When an interstitial hydrogen atom complexed with substitutional titanium on the silicon site in β-silicon nitride (N↑ − N↓ equivalent to 1 μB at q = 0 and 0 μB at q = -1, higher-lying local minimum at q = -1) is calculated with r2SCAN (remark: a lower electronic state was found; such values missed their lab check), the lattice relaxation energy in charge state 0, starting from the relaxed structure of charge state -1 is 1.24 eV, the Huang–Rhys factor in charge state 0, starting from the geometry of charge state -1 is 24, the energy of the effective phonon mode at charge 0, 1D configuration coordinate for the 0/-1 transition is 47 meV, the lattice relaxation energy in charge state -1, starting from the relaxed structure of charge state 0 is 0.88 eV, the Huang–Rhys factor in charge state -1, starting from the geometry of charge state 0 is 18 and the energy of the effective phonon mode at charge -1, 1D configuration coordinate for the 0/-1 transition is 40 meV.
When WCl$_{5}$/Si$_{0.5}$Ge$_{0.5}$(100)-p(2×2), bare surface, buckled dimers (coverage 0.82 per nm², reacted: split into WCl3 (on Ge) and 2 × Cl (on Si), 2 W-Cl bonds opened) is calculated with ωB97M-V//r²SCAN+rVV10 (remark: the same calculation in r2SCAN+rVV10 missed its lab check; one random arrangement of the alloy; other products may be lower), the reaction energy for chemisorption from the gas, with reaction at the surface (negative = exothermic) is -4.02 eV.
We ran r²SCAN+rVV10 on S adsorbed on clean Au(100), coverage 5.9 nm⁻² (lateral cell area of 1.34 nm²) (remark: a rebuilt layer, which a real surface needn't reach) and found that its initial mean Bader charge on lifted surface Au with 2 bonds to added S is -0.04 e, its final mean Bader charge on lifted surface Au with 2 bonds to added S is 0.16 e, its average length of the intact Au–Au back bonds before surface modification, for a lifted surface Au that binds 2 added S is 2.898 Å and its Au–Au distance following modification, averaged over the intact back bonds of a lifted surface Au carrying 2 added S is 2.895 Å.
When substitutional ruthenium on the aluminum site in luzonite Ga$_{3}$AlAs$_{4}$ (P$\bar{4}$3m, #215) (alloy with an ordered atomic arrangement) is calculated with HSE06, the most positive thermodynamically stable charge state is 1 e.
We ran r²SCAN+rVV10 on rev-vdW-DF2 geometries on an ordered monolayer of the alcohol C10H5F17O (R-OH → RO* + ½ H2, R = 1H,1H,2H,2H-perfluorodecyl) on pristine Ru(0001) (molecular coverage 2.27 nm⁻², 1 per periodic cell) (remark: this kind of calculation missed its lab check; such changes were mostly too negative) and found that its work function change upon coating is -0.06 eV.
When substitutional osmium on the silicon site in 4H-silicon carbide (4H polytype, charge -1, spin 1/2, on the hexagonal site of Si, about Cs symmetry, nucleus: C with 4 Si at 1.88 to 1.90 Å, 4.77 Å from the atom with the most spin) is calculated with HSE06, the smallest-magnitude principal value of the ¹³C hyperfine tensor is 14.3 MHz, the middle principal component of the carbon-13 HFC tensor (ordered by magnitude) is 14.4 MHz, the principal ¹³C hyperfine coupling constant of largest magnitude is 16.5 MHz and the core spin-polarisation contribution to the ¹³C Fermi contact term is -0.34 MHz.
When an O atom (bonded to 3 In and 1 Zn; 3.24 Å from the defect) at an O vacancy holding one H (charge +1; as H on metal; the missing O was bonded to 2 In, 1 Ga and 1 Zn; nearest metals In at 2.0 Å, In at 2.1 Å, Ga at 2.7 Å, Zn at 2.9 Å and Zn at 3.0 Å) in amorphous In-Ga-Zn oxide (In:Ga:Zn = 3:2:1) is calculated with r2SCAN (remark: such values missed their lab check; a learned potential made the glass; the sign means little, as η is near 1), the nuclear quadrupole coupling constant C_Q of ¹⁷O is -3.15 MHz and the EFG tensor asymmetry is 1.
When substitutional magnesium on the boron site complexed with substitutional carbon on the boron site in hexagonal boron nitride (at the measured lattice, charge -1, spin 1/2, about C1 symmetry, nucleus: B with 3 N at 1.40 to 1.49 Å, 2.46 Å from the atom with the most spin) is calculated with HSE06 (remark: this charge is never the stable one; in a test radical the isotropic part was over 25% off the all-electron value), the smallest-magnitude ¹¹B A-tensor principal component is -0.77 MHz, the boron-11 HFC principal value (second largest in magnitude) is 1.11 MHz, the largest-magnitude principal value of the ¹¹B hyperfine tensor is 22.9 MHz and the core-polarization contribution to the ¹¹B isotropic hyperfine coupling constant is -11.6 MHz.
When a surface Hf atom (bonded to 6 O, and to Br of the adsorbate; 1.6 Å below the adsorbate-free surface's top heavy atom; one of 3 alike) beside reacted SiBr4 (split into Br3Si (on Hf and O) and Br (on Hf)) on hydroxylated monoclinic HfO$_{2}$ ($\bar{1}$11) facet with 2.3 terminal OH and 2.3 μ-OH groups per nm² (adsorbed at a surface density of 0.76 × 10¹⁴ per cm²) is calculated with HSE06 ΔSCF on r²SCAN+rVV10 geometries (remark: its lab check passed, but had no case like this; other products may be lower; less sure for a transition metal in a compound), the Hf 4f7/2 relative binding energy (substrate line set to zero) is 0.31 eV.
When the CH$_{3}$N(CH$_{3}$)CH$_{2}$C(CH$_{3}$)O* → CH$_{3}$N(CH$_{3}$)CHC(CH$_{3}$)O* + H* step on a η2-CuAl(001) slab with Al/Cu termination, Miller indices referred to axes b < c < a is calculated with rev-vdW-DF2 (remark: this method missed its lab check; a much lower path may exist), the barrier height from the adsorbed reactant to the transition state is 1.28 eV and the apparent activation barrier, referenced to the gas-phase reactant is -1.53 eV.
When an O atom (bonded to 3 Ga at 1.83 to 2.12 Å) in amorphous ternary oxide containing indium and gallium in a mole ratio of 1 to 5 (pristine, quenched model 3) is calculated with r²SCAN with semicore states (remark: such values missed their lab check; a learned potential made the glass), the nuclear quadrupole coupling constant C_Q of ¹⁷O is 4.71 MHz.
When substitutional beryllium on the nitrogen site in cubic tungsten mononitride (WN) (Pm$\bar{3}$m, #221) (chemical-potential range limited by precipitation of the pure elements or by vacancies forming spontaneously, without other compounds as competing phases) is calculated with RPBE on r²SCAN geometries (remark: not checked against measurements), the dissolution energy of Be from bulk Be (W-rich) is 1.03 eV and the dissolution energy of Be from bulk Be (N-rich) is 1.50 eV.
When interstitial In near the interface of amorphous HfO2 on amorphous InGaZn4O7 (1.6 Å into the amorphous InGaZn4O7 from interface 1, bonded to 5 O at charge +3) is calculated with r2SCAN (remark: one site in one model; shallow levels aren't counted; includes a wider rearrangement of the stack), the stable charge state across the a-InGaZn$_{4}$O$_{7}$ band gap is 3 e.
When orthorhombic Pca2₁ ZrO$_{2}$ (coherent (nucleation-free) switching with polar-spacer role reversal, (101) film, -3% biaxial strain) is calculated with LDA (remark: not checked against measurements), the ferroelectric switching barrier is 34.4 meV per formula unit and the P$_{sp}$ (half the switching charge along c) is 63.3 μC cm⁻².
When an extra Ge atom in amorphous Ta2O5 (mean over cells' lowest sites) is calculated with HSE06 on r²SCAN geometries (remark: not checked against measurements; a learned potential made the glass; a charge between them is left out, as it didn't stay on the guest), the trap level E$_{t}$ − E$_{v}$ (4+/2+) is 2.93 eV.
When an O atom (bonded to 2 In and 2 Zn; 3.50 Å from the defect) at an O vacancy (charge 0; the missing O was bonded to 1 In and 3 Zn; nearest metals Zn at 1.9 Å, In at 2.2 Å, Zn at 2.3 Å, Zn at 2.3 Å and In at 3.3 Å) in amorphous In-Zn oxide (In:Zn = 2:1) is calculated with HSE06 on r²SCAN geometries (remark: such values missed their lab check; a learned potential made the glass; includes a lasting rearrangement of the glass), the nuclear quadrupole coupling constant C_Q of ¹⁷O is 2.30 MHz.
When cubic indium arsenide (InAs) (F$\bar{4}$3m, #216) (under uniaxial compression along [100], all other stress components relaxed) is calculated with r2SCAN, the minimum In–As distance at maximum stress among atoms that are neighbors in the unstrained crystal is 2.65 Å and the largest separation of initially neighbouring indium and arsenic atoms at the highest stress reached is 2.65 Å.
We ran ωB97M-V//ωB97X-D3(BJ) on the metathesis reaction SiH$_{2}$Br$_{2}$ + BH$_{3}$ → SiH$_{3}$Br + BH$_{2}$Br in the gas phase and found that its Eckart tunnelling correction κ for the highest-energy TS at 100 °C is 1, its Eckart tunnelling correction κ for the highest-energy TS at 200 °C is 1, its Eckart tunnelling correction κ for the highest-energy TS at 300 °C is 1 and its Eckart tunnelling correction κ for the highest-energy TS at 400 °C is 1.
We ran r²SCAN+rVV10//rev-vdW-DF2 on Rh(CH$_{2}$CHCH$_{2}$)(CO)$_{2}$(g) + 3 HCOOH(g) → Rh(s) + 8 CO(g) + (11/2) H$_{2}$(g) (remark: this method missed its lab check, putting depositions too far uphill) and found that its electronic energy of reaction is 9.19 eV, its reaction free energy at 200 °C with each gas at 1 bar is 1.62 eV, its reaction free energy at 300 °C with each gas at 1 bar is 0.35 eV and its reaction free energy at 400 °C with each gas at 1 bar is -0.93 eV.
We ran r2SCAN on rhombohedral (R3m) InGaZnO$_{4}$ in which 4% of the Zn is replaced by Sn ([Sn] = 4.9×10²⁰ cm⁻³) (Ga and Zn ordered into separate layers, periodic impurities in the neutral charge state, lattice vectors from r2SCAN before doping, SOC off) (remark: not checked against measurements) and found that its electron–dopant scattering potential (rms matrix element × cell volume) for states 0.50 Å⁻¹ apart and 0.80 eV from the band edge is 220 eV Å³.
When substitutional boron on the magnesium site in magnesium oxide (MgO) (total magnetic moment 1 μB for q = 0 and 0 μB for q = -1) is calculated with r2SCAN, the configuration coordinate displacement ΔQ for the 0/-1 transition is 4.04 amu^½ Å and the ΔR$_{max}$ between charge states 0 and -1 is 0.63 Å.
We ran r2SCAN on an α-In2Se3-type monolayer of In2SSe2 (S-In-Se-In-Se from the bottom) (the polar form is the one with its fourfold metal below, in the reversed form with its fourfold metal above, on the polar form's lattice) (remark: not checked against measurements) and found that its energy of the valence band top measured from the vacuum level above is -5.481 eV and its energy of the conduction band bottom with the top-side vacuum level set to zero is -4.069 eV.
When the gas-phase adduct of RuCl2(CO)3 with SiH3N(CH3)2 preceding ligand exchange to Ru(N(CH3)2)Cl(CO)3 and SiH3Cl (singlet) is calculated with PBE0-D3(BJ)//ωB97X-D3(BJ) (remark: not checked against measurements), the H$_{rel}$ (298 K, separated reactants as zero) is -127.2 kJ mol⁻¹.
When an interstitial palladium atom in monoclinic InAl$_{7}$N$_{8}$ (Cm, #8) (alloy with an ordered atomic arrangement) is calculated with DD-RSH-CAM (remark: a lower state may be missing; a further charge may be stable; a charge may not be stable; this method missed its lab check), the most positive thermodynamically stable charge state is 4 e.